Simulation summary

BLYP, Reuss's bound, as under hydrostatic pressure gives alpha-GeTe a bulk modulus B_0 of 6 GPa. As measured, it has a bulk modulus of 49.9 GPa.
SCAN predicts that cubic Li [Im-3m, #229] has a bulk modulus B_0 of 13 GPa. In the lab, it shows a bulk modulus of 11.8 GPa (bcc).
RPA gives body-centered cubic Rb (r2SCAN-optimized structure) a bulk modulus B_0 of 3 GPa. Measurements on it find a bulk modulus of 2.5 GPa (bcc).